First-principles data

ωB97M-V/C-PCM//B3LYP-D4 gives the reaction of NH3 with Si(OSiH3)(OH)2–OSiH3 (model compound for SiO2) that cleaves the Si–O linkage in aqueous solution (extra explicit waters: 3, etchant: 1 M, mechanism: associative) (remark: this method missed its lab check) a Gibbs free energy barrier at 25 °C (largest rise from the reactants or any preceding minimum) of 130.6 kJ mol⁻¹ and a log10 of the pseudo-first-order Eyring rate constant per bond in s⁻¹ at 25 °C and 1 mol/L etchant of -10.1.
ωB97M-V/SMD//B3LYP-D4 predicts that the cleavage of the Si–Ge bond by aqueous F⁻ in the Si(GeH3)2F-GeH3 cluster model of SiGe (with 3 extra explicit water molecules and 1 M etchant, via an associative route other than the lowest route identified) (remark: this method missed its lab check; rough, as a constrained structure stands in for a saddle; ωB97M-V's barriers for Ge and SiGe are far above those from measured etch rates) has a Gibbs free energy barrier at 25 °C (largest rise from the reactants or any preceding minimum) of 55.8 kJ mol⁻¹.
r²SCAN-D4/SMD//B3LYP-D4 gives the aqueous oxidation of the Si-Si bond of SiH2(OH)-Si(SiH3)3 (a cluster model of silicon) by peracetic acid (3 further explicit waters, etchant at 1 mol/L, multistep oxidation) (remark: this method missed its lab check) a Gibbs free energy barrier at 25 °C (largest rise from the reactants or any preceding minimum) of 53.6 kJ mol⁻¹ and a log10 of the pseudo-first-order Eyring rate constant per bond in s⁻¹ at 25 °C and 1 mol/L etchant of 3.4.
r²SCAN-D4/SMD//B3LYP-D4 predicts that Si–Si oxidation by HO2⁻(aq) in silicon modeled as the SiH2(OH)-SiF3 cluster (explicit solvation by 3 extra H2O, etchant conc. 1 M, nonconcerted oxidation, alternate mechanism to the lowest found) (remark: this method missed its lab check) has a Gibbs free energy barrier at 25 °C (largest rise from the reactants or any preceding minimum) of 11.2 kJ mol⁻¹.
PBE0-D3(BJ)/SMD//B3LYP-D4 predicts that the aqueous cleavage of the Si-Ge bond of Si(OH)3-GeH3 (a cluster model of SiGe) by HF (3 further explicit waters, etchant at 1 mol/L, associative path) (remark: this method missed its lab check; ωB97M-V's barriers for Ge and SiGe are far above those from measured etch rates) has a Gibbs free energy barrier at 25 °C (largest rise from the reactants or any preceding minimum) of 55.2 kJ mol⁻¹ and a log10 of the pseudo-first-order Eyring rate constant per bond in s⁻¹ at 25 °C and 1 mol/L etchant of 3.1.
LC-ωPBE-D3(BJ)/SMD//B3LYP-D4 gives the aqueous cleavage of the Si-Si bond of SiH2(SiH3)-SiH3 (a cluster model of silicon) by acid hydrolysis with H3O⁺ (3 further explicit waters, etchant at 1 mol/L, direct path with no adduct) (remark: this method missed its lab check; probably too high, as the hydronium must stay beside the bond) a Gibbs free energy barrier at 25 °C (largest rise from the reactants or any preceding minimum) of 185.8 kJ mol⁻¹ and a log10 of the pseudo-first-order Eyring rate constant per bond in s⁻¹ at 25 °C and 1 mol/L etchant of -19.8.
r²SCAN-D4/SMD//B3LYP-D4 predicts that the aqueous cleavage of the Si-O bond of Si(OH)2F-OSiH3 (a cluster model of SiO2) by H2F3⁻ (3 further explicit waters, etchant at 1 mol/L, associative path) (remark: this method missed its lab check) has a Gibbs free energy barrier at 25 °C (largest rise from the reactants or any preceding minimum) of 28.8 kJ mol⁻¹ and a log10 of the pseudo-first-order Eyring rate constant per bond in s⁻¹ at 25 °C and 1 mol/L etchant of 7.7.
LC-ωPBE-D3(BJ)/SMD//B3LYP-D4 predicts that the aqueous cleavage of the Si-O bond of SiF2-O in the ring SiF2O(SiH2O)4 (a cluster model of SiO2) by HF with H3O⁺ (reactants plus 3 explicit H2O, preformed etchant complex conc. 1 M, associative mechanism) (remark: this method missed its lab check) has a Gibbs free energy barrier at 25 °C (largest rise from the reactants or any preceding minimum) of 57.0 kJ mol⁻¹ and a log10 k (Eyring, per bond, k in s⁻¹, 25 °C, 1 M preassociated etchant) of 2.8.
LC-ωPBE-D3(BJ)/SMD//B3LYP-D4 predicts that Ge–Ge bond cleavage in the SiGe cluster model Ge(GeH3)(SiH3)(OH)-GeH3 by OH⁻ in aqueous solution (extra explicit waters: 3, etchant: 1 M, mechanism: associative) (remark: this method missed its lab check; ωB97M-V's barriers for Ge and SiGe are far above those from measured etch rates) has a Gibbs free energy barrier at 25 °C (largest rise from the reactants or any preceding minimum) of 92.5 kJ mol⁻¹ and a log10 of the pseudo-first-order Eyring rate constant per bond in s⁻¹ at 25 °C and 1 mol/L etchant of -3.4.
ωB97M-V/C-PCM//B3LYP-D4 predicts that Si–H bond oxidation by peracetic acid (PAA) in water for the SiH2(GeH3)-H cluster model of SiGe (explicit solvation by 3 extra waters, 1 molar etchant, oxidation in more than one elementary step) (remark: this method missed its lab check) has a Gibbs free energy barrier at 25 °C (largest rise from the reactants or any preceding minimum) of 145.8 kJ mol⁻¹ and a log10 of the pseudo-first-order Eyring rate constant per bond in s⁻¹ at 25 °C and 1 mol/L etchant of -12.7.
ωB97M-V/C-PCM//B3LYP-D4 predicts that the reaction of NH3 with Al(OH)2(H2O)–OAl(OH)2(H2O) (model compound for Al2O3) that cleaves the Al–O linkage in aqueous solution (3 additional explicit H₂O, etchant at 1 mol L⁻¹, path starting with binding of the new group at the metal center) (remark: this method missed its lab check; the metal has fewer neighbors than in many solids, so may react far more easily than its film; the metal may hold too few waters; ωB97M-V's barriers on metals are below measured ones; forms with a further bridge, which can be much lower, were left out) has a Gibbs free energy barrier at 25 °C (largest rise from the reactants or any preceding minimum) of 53.0 kJ mol⁻¹ and a log10 of the pseudo-first-order Eyring rate constant per bond in s⁻¹ at 25 °C and 1 mol/L etchant of 3.5.
LC-ωPBE-D3(BJ)/SMD//B3LYP-D4 gives the aqueous oxidation of the Si-Ge bond of SiF3-GeH3 (a cluster model of SiGe) by peracetic acid (3 further explicit waters, etchant at 1 mol/L, multistep oxidation) (remark: this method missed its lab check; ωB97M-V's barriers for Ge and SiGe are far above those from measured etch rates) a Gibbs free energy barrier at 25 °C (largest rise from the reactants or any preceding minimum) of 65.7 kJ mol⁻¹ and a log10 of the pseudo-first-order Eyring rate constant per bond in s⁻¹ at 25 °C and 1 mol/L etchant of 1.3.
DLPNO-CCSD(T)/CBS//B3LYP-D4 plus ωB97M-V/SMD solvation gives the aqueous PO(OH)2-OPO(OH)2 + H2O reaction (P–O cleavage, cluster model of phosphosilicate glass) (3 further explicit waters, in pure water, an alternative to the lowest path found, dissociative path) (remark: this method missed its lab check; rough, as a constrained structure stands in for a saddle) a Gibbs free energy barrier at 25 °C (largest rise from the reactants or any preceding minimum) of 127.0 kJ mol⁻¹.
ωB97M-V/C-PCM//B3LYP-D4 predicts that aq. H2O2 oxidation of SiH(GeH3)(SiH3)-GeH3 (Si-Ge bond, SiGe cluster model) (explicit solvation by 3 extra waters, 1 molar etchant, oxidation in more than one elementary step) (remark: this method missed its lab check; ωB97M-V's barriers for Ge and SiGe are far above those from measured etch rates) has a Gibbs free energy barrier at 25 °C (largest rise from the reactants or any preceding minimum) of 148.5 kJ mol⁻¹ and a log10 of the pseudo-first-order Eyring rate constant per bond in s⁻¹ at 25 °C and 1 mol/L etchant of -13.2.
ωB97M-V/C-PCM//B3LYP-D4 gives the hydrolytic cleavage in water of the germanium–hydrogen bond of germanium modeled as a GeH(GeH3)(OH)–H cluster (neat H₂O, direct path not via an adduct, 3 added explicit H₂O) (remark: this method missed its lab check; ωB97M-V's barriers for Ge and SiGe are far above those from measured etch rates) a Gibbs free energy barrier at 25 °C (largest rise from the reactants or any preceding minimum) of 174.2 kJ mol⁻¹ and a log10(k_Eyring/s⁻¹) per bond at 25 °C in pure water of -17.7.
ωB97M-V/C-PCM//B3LYP-D4 gives the Si–N bond-breaking reaction between NH2O⁻ and a cluster mimicking silicon nitride (SiF3-NHSiH3) under aqueous conditions (with 3 extra explicit water molecules and 1 M etchant, via an associative route other than the lowest route identified) (remark: this method missed its lab check; rough, as a constrained structure stands in for a saddle; ωB97M-V's Si-N barriers are far below those from measured etch rates) a Gibbs free energy barrier at 25 °C (largest rise from the reactants or any preceding minimum) of 34.9 kJ mol⁻¹.
ωB97M-V/SMD//B3LYP-D4 predicts that the aqueous cleavage of the Si-F bond of Si(OSiH3)3-F (a cluster model of fluorinated SiO2) by water (helped by HF) (3 further explicit waters, etchant at 1 mol/L, an alternative to the lowest path found, associative path) (remark: this method missed its lab check) has a Gibbs free energy barrier at 25 °C (largest rise from the reactants or any preceding minimum) of 83.9 kJ mol⁻¹.
r²SCAN-D4/SMD//B3LYP-D4 gives the wet-chemical step in which aqueous OH⁻ breaks the Si-F bond on post-halogen-etch silicon (modeled as the cluster SiH2(SiH3)-F) (extra explicit waters: 3, etchant: 1 M, mechanism: associative) (remark: this method missed its lab check; rough, as its top isn't a saddle) a Gibbs free energy barrier at 25 °C (largest rise from the reactants or any preceding minimum) of 32.9 kJ mol⁻¹ and a log10 of the pseudo-first-order Eyring rate constant per bond in s⁻¹ at 25 °C and 1 mol/L etchant of 7.0.
r²SCAN-D4/SMD//B3LYP-D4 gives Ge–H cleavage of Ge(OH)3-H by F⁻ (in water) (with 3 extra explicit water molecules and 1 M etchant, via an associative route other than the lowest route identified) (remark: this method missed its lab check; ωB97M-V's barriers for Ge and SiGe are far above those from measured etch rates) a Gibbs free energy barrier at 25 °C (largest rise from the reactants or any preceding minimum) of 129.3 kJ mol⁻¹.
r²SCAN-D4/SMD//B3LYP-D4 gives the aqueous cleavage of the Si-O bond of SiF-O at a corner of the cube Si8O12, whose other corners bear H (a cluster model of SiO2) by water (3 further explicit waters, in pure water, an alternative to the lowest path found, associative path) (remark: this method missed its lab check) a Gibbs free energy barrier at 25 °C (largest rise from the reactants or any preceding minimum) of 58.3 kJ mol⁻¹.
ωB97M-V/SMD//B3LYP-D4 gives water-induced Sn–O bond scission in aqueous Sn(OH)3-OSn(OH)3 (a molecular model of SnO2) (no further explicit waters, etchant at 1 mol/L, hydrolysis) (remark: this method missed its lab check; the metal has fewer neighbors than in many solids, so may react far more easily than its film; the metal may hold too few waters; ωB97M-V's barriers on metals are below measured ones; forms with a further bridge, which can be much lower, were left out) a Gibbs free energy barrier at 25 °C (largest rise from the reactants or any preceding minimum) of 36.4 kJ mol⁻¹ and a log10(k_Eyring/s⁻¹) per bond at 25 °C in pure water of 6.4.
DLPNO-CCSD(T)/CBS//B3LYP-D4 plus ωB97M-V/SMD solvation gives the splitting of the silicon–hydrogen bond of Si(SiH3)3–H (a cluster mimicking silicon) by the F⁻ anion in water (direct mechanism with no adduct intermediate, 3 additional explicit waters, etchant concentration 1 mol/L) (remark: this method missed its lab check) a Gibbs free energy barrier at 25 °C (largest rise from the reactants or any preceding minimum) of 140.4 kJ mol⁻¹ and a log10 of the pseudo-first-order Eyring rate constant per bond in s⁻¹ at 25 °C and 1 mol/L etchant of -11.8.
ωB97M-V/C-PCM//B3LYP-D4 gives the aqueous oxidation of the Si-Si bond of Si(SiH3)2(OH)-SiH3 (a cluster model of silicon) by H2SO5 (3 further explicit waters, etchant at 1 mol/L, its parts already together, an alternative to the lowest path found, one-step oxidation) (remark: this method missed its lab check) a Gibbs free energy barrier at 25 °C (largest rise from the reactants or any preceding minimum) of 121.7 kJ mol⁻¹.
LC-ωPBE-D3(BJ)/SMD//B3LYP-D4 gives the rupture of the Si–N bond of Si(NH2)3-NH2 (a molecular model of silicon nitride) by the HF2⁻ anion together with the NH4⁺ cation in water (reactants plus 3 explicit H2O, preformed etchant complex conc. 1 M, associative mechanism) (remark: this method missed its lab check; ωB97M-V's Si-N barriers are far below those from measured etch rates) a Gibbs free energy barrier at 25 °C (largest rise from the reactants or any preceding minimum) of 26.6 kJ mol⁻¹ and a log10 k (Eyring, per bond, k in s⁻¹, 25 °C, 1 M preassociated etchant) of 8.1.